Computed values

germanium carbide (space group P6_3/mmc, no. 194), neutral H_{i} defect, 36-atom cell; r²SCAN+rVV10; largest shift of a host atom: 0.205 Å
Zr2N2O(110) (space group C2/m, no. 12), 11.7 Å film; DFT-r2SCAN; electron affinity: 3.03 eV
SnMgAt4 (space group C2/m, no. 12), nanosheet, 2 layers; MGGAC; ionization energy: 5.43 eV
Al2PtCa(11-20) (space group R3m, no. 160), 4.3 Å film; PET-MAD-S 1.6 (machine-learned potential); surface energy: 1.15 J/m2
GaFeMnCr (space group F-43m, no. 216); DFT-PBEsol; density of states within about 0.4 eV of the Fermi level: 0.988 states/eV per atom
MnGe2 (space group I4/mcm); optB86b-vdW; density of states within about 0.2 eV of the Fermi level: 0.591 states/eV per atom; spin polarisation near the Fermi level: -9.39 %; largest spin moment on one atom: 1.726 μB
BiCsO2 (space group C2/c, no. 15), neutral Cu_{i} defect, 32-atom cell; DFT (LDA) (remark: doubtful); calculated widest gap near the Fermi level: 0.992 eV
RhTeBr (space group P21/m), sheet, 2 layers; rVV10; cleavage energy: 0.41 J/m2